{"formula": "NaNdSeS", "sg": "No. 160", "xc": "HSE06 hybrid DFT", "remark": "4f levels left out", "theoretical electronic band gap [eV]": 2.7}